Computed values

MgScIr2Ga2, slab cut parallel to the (11-20) plane, about 9 Å thick, with Al for the outermost Ga
functional: HSE06 hybrid DFT
remark: doubtful
near-Fermi-level density of states (DOS, window half-width ≈ 0.2 eV): 0.294 states/eV per atom

HMnCl3 (P-1)
functional: r2SCAN meta-GGA
remark: not the ground state; doubtful
CBM effective mass: 1.59 m₀

Hf2CoNi2Si4 (P3m1), neutral Hf vacancy (next to 3 Co), 36-atom cell
functional: r2SCAN meta-GGA
mean outward displacement of first-shell atoms from the defect site: -0.118 Å
greatest distance moved by any host atom: 0.146 Å

Mg13Ag2 (P-1), point defect In_Ag, 1 in 6
functional: DFT-LDA
near-Fermi-level density of states (DOS, window half-width ≈ 0.4 eV): 0.363 states/eV per atom

Ag2Bi2O2SSe (P4mm), point defect Sb_Bi (site 2 of 2), 1 in 8
functional: r²SCAN+D3(BJ)
substitutional energy: 0.35 eV

MgPb5S2Se4 (P-1)
functional: HSE06 hybrid DFT
calculated largest energy gap near the Fermi level: 1.136 eV
calculated energy gap between occupied and unoccupied states: 1.136 eV

Cs3PtO4 (I4/mmm), (100) surface, 6.7 Å film
functional: SOGGA
near-Fermi-level density of states (DOS, window half-width ≈ 0.2 eV): 1.448 states/eV per atom

AlBAs2(11-20) surface (R3m), 3.7 Å film
functional: GGA-PBEsol
valence band maximum below the vacuum level: 5.42 eV

BaPdO3(100) surface (C2/m), 9.7 Å film
functional: HSE06 hybrid DFT
valence band maximum below the vacuum level: 4.89 eV

HfTiMo2N2 (Imma)
functional: r²SCAN+D3(BJ)-ATM
heat of formation: -1.24 eV per atom

InGa6Sb7 (P1), neutral point defect Va_Sb (site 5 of 7), 28-atom cell
functional: r2SCAN meta-GGA
greatest distance moved by any host atom: 2.931 Å

Sc8P3S4 (C2/m), neutral point defect Va_Sc (next to 1 P and 4 S), 30-atom cell
functional: SCAN
near-Fermi-level density of states (DOS, window half-width ≈ 0.4 eV): 0.380 states/eV per atom

Ti5C4O(001) surface (Immm), 7.6 Å film
functional: DFT-LDA
vacuum work function: 3.87 eV

Nb7Mn6 (R-3m)
functional: PET-OMat-S (machine-learned potential)
G_Hill: 45.92 GPa
Young's modulus (Voigt–Reuss–Hill average): 126.5 GPa
second-order elastic constant C11: 229.2 GPa
second-order elastic constant C12: 138.1 GPa
second-order elastic constant C13: 144.4 GPa
second-order elastic constant C33: 235.8 GPa

Hf3ZnP (Cmcm)
functional: GGA-PBEsol
average volume per atom: 18.6 Å³ per atom

PbSnTe2(11-20) surface (R3m), 4.4 Å film
functional: PET-OMat-S (machine-learned potential)
surface energy σ: 0.19 J/m2

MgMo4Ir5(110) surface (P4/mmm), 7.8 Å film
functional: HSE03
remark: doubtful
near-Fermi-level density of states (DOS, window half-width ≈ 0.2 eV): 0.717 states/eV per atom

GeTe2(001) surface (C2/c), 20.1 Å film
functional: AM05
remark: doubtful: it includes the strain energy of another functional's geometry
surface energy σ: 0.31 J/m2

Nb2W2S3Se5 (Pm), As substituting for Se (site 1 of 5), 1 in 10
functional: HSE06+D3(BJ)
near-Fermi-level density of states (DOS, window half-width ≈ 0.4 eV): 0.313 states/eV per atom

TaZrS4 (P2/m), neutral point defect Ta_i, 24-atom cell, from the pure elements
functional: r²SCAN+D3(BJ)-ATM+SOC
remark: doubtful: it includes the strain energy of another functional's geometry
formation energy E_f: -0.29 eV

TiPt3Si3Ge (Pm), neutral point defect Ge_Si (next to 5 Pt, 2 Si and 1 Ti), 32-atom cell
functional: GGA-PBEsol
near-Fermi-level density of states (DOS, window half-width ≈ 0.4 eV): 0.508 states/eV per atom

Ru2CoCuAl4, (110) film, about 8 Å thick, with Ir for the outermost Al
functional: optPBE-vdW
calculated band gap E_g: 0.00 eV

PaCl4(001) surface (I4_1/amd), 7.5 Å film
functional: r2SCAN meta-GGA
electron affinity χ: 4.99 eV

Cu2CdGeS2Te2 (Fmm2), neutral point defect Ge_Te, 32-atom cell
functional: r2SCAN meta-GGA
mean outward displacement of first-shell atoms from the defect site: -0.169 Å
greatest distance moved by any host atom: 0.286 Å

In2BiTe (Cmcm), (110) surface, 9.1 Å film
functional: SG4
remark: doubtful
vacuum work function: 4.23 eV

HfGeO4 (Cmmm), neutral point defect Va_Ge, 24-atom cell, from the pure elements
functional: MACE-MPA-0 (machine-learned potential)
formation energy E_f: 10.16 eV

TaNb2WSe8 (Pmm2), neutral point defect Se_Ta, 48-atom cell
functional: r²SCAN+D3(BJ)
near-Fermi-level density of states (DOS, window half-width ≈ 0.4 eV): 0.443 states/eV per atom

BaScAsO5 (C2/c)
functional: HSE06 hybrid DFT
a: 7.176 Å
unit-cell parameter b: 9.595 Å
cell length c: 7.442 Å

CrAl2 (I4_1/amd)
functional: GGA-PBEsol
near-Fermi-level density of states (DOS, window half-width ≈ 0.4 eV): 0.695 states/eV per atom
spin polarization near the Fermi level: 30.72 %
G_Hill: 76.70 GPa
Young's modulus (Voigt–Reuss–Hill average): 189.0 GPa
second-order elastic constant C11: 200.2 GPa
second-order elastic constant C12: 75.22 GPa

ordered In0.2Ga0.8P (R3m), neutral point defect Va_Ga (site 2 of 4), 30-atom cell
functional: r²SCAN0
calculated largest energy gap near the Fermi level: 1.628 eV
calculated energy gap between occupied and unoccupied states: 0.000 eV

Ba3MgGe2 (Ibam)
functional: MACE-MPA-0 (machine-learned potential)
bulk elastic modulus: 20 GPa

CdZn3S2Se2 (Cm), point defect In_Cd, 1 in 4
functional: GGA-PBEsol
substitutional energy: 1.21 eV